When the second transition state in the aqueous cleavage of the Si-O bond of Si(OH)2F-OSi(OH)3 (a cluster model of SiO2) by water (helped by acetic acid) (3 further explicit waters, etchant at 1 mol/L, associative path; at this point: 2 H transfers) is calculated with B3LYP-D4/C-PCM, the Si-O distance (bond to the leaving group) is 1.837 Å and the magnitude of the imaginary frequency is 475 cm-1.
We ran r2SCAN+rVV10 on the band of the bend of OH bonded to Si (mixed with the Si-O stretch of OH bonded to Si; motion of the slab's own bonds; the 3rd highest in wavenumber of 3 such; one mode per cell) at the reacting site after the step O-H* + SiH3(NiPr2) → O-SiH3* + HNiPr2 on amorphous SiO2 with 4.1 OH per nm² (1.5 nm² cell) (remark: one small patch, and a learned potential made the glass; the product may have lower forms; less sure, as it couples to atoms that were held) and found that its share of the named motion in the band is 52 %.
When a free-standing (100) nanosheet of β-Ga2O3 (C2/m) containing 6 layers of cations (indexed on a 12.2 × 3.0 × 5.8 Å cell, 2×1 cell, with 1 × (O replaced by 2 Cl) on each face per 35 Å² cell) is calculated with r2SCAN+rVV10 (remark: the same calculation in HSE06 missed its lab check; the k-mesh can miss a band edge), the ionisation energy (from the bulk band edge, mean of both faces) is 9.20 eV.
We ran r2SCAN-D4//ωB97X-D3(BJ) on the gas-phase dissociative electron attachment e⁻ + SiCl(OMe) → SiCl + OCH3⁻ (remark: not checked against measurements) and found that its thermochemical threshold energy at 0 K is 3.16 eV.
When RhCl(CO)<sub>2</sub>(a) → RhCl(CO)(a) + CO(a) on silicon-precovered rhodium (111) at 9.9 Si nm⁻² (supercell area of 1.01 nm²) is calculated with harmonic transition-state theory on r2SCAN+rVV10//rev-vdW-DF2 (remark: the same calculation in rev-vdW-DF2 missed its lab check on clean surfaces' barriers; the slab's lower magnetic state isn't used; may be too fast, as any rise to the separated fragments isn't counted), the log10 of the reaction probability per collision from the gas (300 °C) is 0.0.
We ran HISS on nitrogen substituting for oxygen in amorphous indium gallium zinc oxide (In:Ga:Zn = 1:2:1) (at an O site originally bonded to Ga at 1.88 Å, Zn at 2.03 Å, Zn at 2.12 Å, In at 2.32 Å, Fermi level at the conduction band minimum, against ½N2 and ½O2) (remark: a learned potential made the glass; not checked against measurements, and a related check on crystals missed; one site in one model) and found that its formation energy (charge +1) is 6.59 eV and its formation energy (charge -1) is 2.94 eV.
We ran rev-vdW-DF2//r2SCAN+rVV10 on the reaction Cu(hfac)2 → Cu(hfac)* + hfac* (Cu(hfac)2 = bis(hexafluoroacetylacetonato)copper) on bare Cu(111) (1.48 nm² cell) (remark: not checked against measurements) and found that its reaction energy (from the separated reactants to the adsorbed products, with the surface annealed) is -1.67 eV.
When polar orthorhombic (Pca21) Hf0.75Zr0.25O2 with Al on 12.5% of the cation sites and compensating vacancies on 3.12% of the O sites (stress-free, one quasi-random Hf21Zr7Al4O62 cell, single domain, axis 1 the long one and 3 along the polarization as counted from fluorite) is calculated with GGA-PBEsol (remark: not checked against measurements), the piezoelectric constant e33 is -2.28 C/m², the piezoelectric constant e31 is -1.97 C/m², the piezoelectric constant e32 is -1.53 C/m², the piezoelectric constant e15 is -0.19 C/m² and the piezoelectric constant e24 is 0.60 C/m².
We ran GGA-PBEsol on the (010) 180° domain wall in orthorhombic Pca21 ZrO2 (with the tetragonal pattern reversed and the polar layers shifted by half a cell, strained across the polar axis by 0% along a and +1.5% along b) (remark: not checked against measurements; the cell's two walls differ; a lower form on the path isn't counted) and found that its wall energy is 327.4 mJ/m² and its barrier for the whole wall to move one step (with oxygen staying in its cation tetrahedron) is 257.7 mJ/m².
We ran DD-PBE0 on HSE06 geometries on v_Ge-F_i in zincblende SiGe in F-43m (an ordered alloy, charge -2, spin 1/2, about Cs symmetry, nucleus: Si with 4 Ge at 2.41 to 2.45 Å, 2.45 Å from the atom with the most spin, mean of 2 alike) and found that its net spin on the atom (in its Voronoi cell) is 0.057 electrons.
When the gas-phase dissociative ionization e⁻ + W(CO)3(NH3) → W(CO)3⁺ + NH3 + 2 e⁻ is calculated with ωB97M-V//ωB97X-D3(BJ) (remark: not checked against measurements; far from the other functionals), the thermochemical threshold energy at 0 K is 9.35 eV.
When Au2 cluster adsorbed on monolayer MoS2 (lowest form found, unreacted with the surface) is calculated with GGA-PBEsol (remark: the same calculation in r2SCAN+rVV10 missed its lab check), the binding energy per atom against isolated adatoms (positive if bound) is 1.03 eV, the energy to detach one atom as an isolated adatom is 2.06 eV, the energy per atom relative to the bulk metal is 1.72 eV and the binding energy per atom against free atoms (positive if bound) is 2.02 eV.
We ran LAK on r2SCAN geometries on an In atom (bonded to 5 O at 2.05 to 2.19 Å) in amorphous phase of In-Ga-Zn-O with 1:3:6 cation stoichiometry (defect-free, quenched sample 1) (remark: such values missed their lab check, which had only other elements; a learned potential made the glass) and found that its quadrupole coupling C_Q of ¹¹⁵In is -194 MHz.
We ran HSE on N_i in 3C-carborundum in F-43m (3C polytype, charge +2, spin 1/2, about C2v symmetry, nucleus: C with 4 Si at 1.83 to 1.90 Å, 2.72 Å from the atom with the most spin, mean of 4 alike) and found that its principal ¹³C hyperfine value (smallest in size) is 5.32 MHz, its principal ¹³C hyperfine value (middle in size) is 5.42 MHz, its principal ¹³C hyperfine value (largest in size) is 12.2 MHz and its core-polarization part of the isotropic ¹³C hyperfine coupling is -1.92 MHz.
When an N atom (bonded to 1 H at 1.01 Å and 2 Ge at 1.79 to 1.80 Å; 2.4 Å into the amorphous GeO2 from the interface) in a stack of GeO2/Ge(001) system with nitrogen incorporation is calculated with HSE06 ΔSCF (remark: atoms' shifts narrowly missed their lab check; one small model of the interface), the core-level N 1s binding energy (from the valence band maximum of Ge, calibrated to one measured line) is 397.86 eV.
We ran harmonic transition-state theory on optB88-vdW//rev-vdW-DF2 on the elementary step CH3NC(CH2)N* + * → CH2NC(CH2)N* + H* on NiSi2(111) with Si termination (remark: the same calculation in rev-vdW-DF2 missed its lab check on barriers) and found that its log10 of the forward rate constant in s⁻¹ (200 °C) is 1.7, its log10 of the forward rate constant in s⁻¹ (300 °C) is 3.7, its log10 of the forward rate constant in s⁻¹ (400 °C) is 5.1 and its log10 of the backward rate constant in s⁻¹ (300 °C, per site at unit coverages) is 7.8.